First-principles data

ScMg₂Zn₆ in P6/mmm, no. 191; r2SCAN meta-GGA; Zn–Zn nearest-neighbor distance 2.51 Å; nearest-neighbour bond length d(Mg–Zn) 2.94 Å; nearest-neighbour bond length d(Sc–Zn) 2.94 Å
Li2SrVCl6 in R3; r2SCAN+U; magnetic moment at the V site 2.52 μB
Sc3CoPt2 in Cmmm; r2SCAN meta-GGA; cell volume per atom 17.1 A^3/atom
C14H12F2MgO6 in P21/c; r2SCAN+rVV10 shifted to the HSE06 gap; principal index of refraction at λ = 589 nm with vibration direction 19° from c 1.48; refractive index nb at 589 nm 1.81; principal refractive index at 589 nm (30° from a) 1.91
Na₄Pm₃PuS₈ in R-3m, no. 166; r2SCAN meta-GGA; energy offset ΔE to the next same-spin valence band 0.06 eV; splitting between the highest spin-up and highest spin-down valence states 1.42 eV
AlVCl6 in C2/c; r2SCAN+U+rVV10; electron mass parallel to the b-axis 8.5 mₑ; electron effective mass m* along a direction tilted 4° from the reciprocal axis a* 20 mₑ
BaAg₄ in Fmmm, no. 69; r2SCAN meta-GGA; electronic DOS at the Fermi energy 0.23 per eV per atom
NaCu(SO4)F in C2/c; r2SCAN shifted to the HSE06 gap; principal refractive index at 589 nm (8° from a) 1.56; refractive index nb at 589 nm 1.67; refractive index at 589 nm approximately along c* 1.68
WO₃ in Pm-3m, no. 221; r2SCAN meta-GGA; energy separation ΔE to the next valence band 0.00 eV
CuZnS2 in R3m; r2SCAN meta-GGA; maximum ρλ over the transport axes 24.2 ×10⁻¹⁶ Ω m²
NbV₂B₄ in Immm, no. 71; r2SCAN meta-GGA; formation energy -0.85 eV/atom
Zn₂GeSiN₄ in P2₁, no. 4; HSE06 hybrid DFT; theoretical Eg^dir 4.16 eV; theoretical electronic band gap Eg with SOC included 4.15 eV
Ba₅In₂Sn₅ in C2/m, no. 12; r2SCAN meta-GGA; mean Bader effective charge QB of Ba 1.18 e; mean Bader effective charge QB of In -0.24 e; mean Bader effective charge QB of Sn -1.09 e
KNdCdCl₆ in P-31c, no. 163; r2SCAN+rVV10 shifted to the HSE06 gap; n∞ 1.70; electronic dielectric constant 2.88; refractive index n (λ = 589 nm) 1.72; Δn(λ → ∞) 0.024; birefringence at 589 nm 0.026; reciprocal dispersive power 38
LaY₃Ga₂ in Pmc2₁, no. 26; r2SCAN meta-GGA; net magnetization 0.33 μB per atom
CaLa2Ga3 in P4/mmm; r2SCAN meta-GGA; mean Bader effective charge QB of Ca 1.31 e; mean Bader effective charge QB of La 1.21 e; mean Bader effective charge QB of Ga -1.24 e
MnIr₅Al₄ in P4/mmm, no. 123; r2SCAN meta-GGA; mean Bader effective charge QB of Mn 0.96 e; mean Bader effective charge QB of Ir -2.02 e; mean Bader effective charge QB of Al 2.28 e
Sc₃AgN in I4/mcm, no. 140; r2SCAN meta-GGA; mean Bader effective charge QB of Sc 1.53 e; mean Bader effective charge QB of Ag -2.56 e; mean Bader effective charge QB of N -2.04 e
BaO₂ in C2/c, no. 15; r2SCAN meta-GGA; C46 6.8 GPa
Hf₂PtAu₃ in P4mm, no. 99; r2SCAN meta-GGA; C11 230 GPa; C12 174 GPa; C13 128 GPa; C33 339 GPa; C44 75.8 GPa; C66 121 GPa
Ba₂CaCuGa₂F₁₄ in C2/c, no. 15; r2SCAN meta-GGA; m*h,b 17 mₑ
Ti₅Al in Cmmm, no. 65; r2SCAN meta-GGA; maximum ρλ over the transport axes 32.6 ×10⁻¹⁶ Ω m²
BaSb₂B₂O₇ in R32, no. 155; r2SCAN shifted to the HSE06 gap; n∞ 1.99; electronic dielectric constant 3.96; refractive index n (λ = 589 nm) 2.06; Δn(λ → ∞) 0.172; birefringence at 589 nm 0.219; reciprocal dispersive power 19
Am₄Pd₃Au in Pmm2, no. 25; r2SCAN meta-GGA; maximum ρλ over the transport axes 26.0 ×10⁻¹⁶ Ω m²; spin polarization P of the electric current -28 %
K₂VBr₂Cl₄ in I4/m, no. 87; r2SCAN+U+rVV10; number of electrons in occupied 3p states per Cl atom 5.5; mean energy of the filled chlorine 3p states measured from the valence band edge -2.07 eV
CrCo₃P₄ in Pm, no. 6; r2SCAN meta-GGA; maximum ρλ over the transport axes 100 ×10⁻¹⁶ Ω m²
RbCuCl₄ in P2₁/c, no. 14; r2SCAN+rVV10; mean Bader effective charge QB of Rb 0.87 e; mean Bader effective charge QB of Cu 1.01 e; mean Bader effective charge QB of Cl -0.47 e
C13H9FN4O4 in P-1; HSE06 hybrid DFT; theoretical Eg^dir 2.40 eV; theoretical electronic band gap Eg with SOC included 2.40 eV
C₇H₉BrClNO₄ in P-1, no. 2; r2SCAN+rVV10; number of electrons in occupied 2p states per N atom 3.9; mean energy of the filled nitrogen 2p states measured from the valence band edge -7.89 eV; number of electrons in occupied 4p states per Br atom 5.0; mean energy of the filled bromine 4p states measured from the valence band edge -2.03 eV; number of electrons in occupied 3p states per Cl atom 1.4; mean energy of the filled chlorine 3p states measured from the valence band edge -8.19 eV
MgNi2 in Fd-3m; r2SCAN meta-GGA; net magnetization 0.19 μB per atom
Cs3Sr2UO6 in C2/m; r2SCAN+U; electron mass 2° off the a-axis 0.45 mₑ; electron mass parallel to the b-axis 0.65 mₑ; electron m* at 2° relative to the a–b plane normal 1.5 mₑ
BaGa₂GeSe₆ in C2/c, no. 15; r2SCAN+rVV10; theoretical Eg^dir 1.68 eV; vs experiment: BaGa2GeSe6 (R3): band gap = 2.81 eV